Simulation summary

optB88-vdW//rev-vdW-DF2 predicts that CHOH adsorbed on Al/Co-terminated CoAl(110) (remark: the same calculation in rev-vdW-DF2 missed its lab check; some starts fell apart, so it may be short-lived) has a formation energy relative to CH4(g), H2O(g) and H2(g) of 1.25 eV. DFT-PBEsol predicts that wurtzite Al0.75Sc0.25N with Ga on 16.7% of the cation sites (stress-free, one quasi-random Al28Sc12Ga8N48 cell, uniform polarization reversal through the layered hexagonal structure) (remark: not checked against measurements) has a polarization reversal barrier of 131.9 meV per formula unit and a relative energy of the reversed state (initial state = 0, dopants not redistributed) of 4.0 meV per formula unit.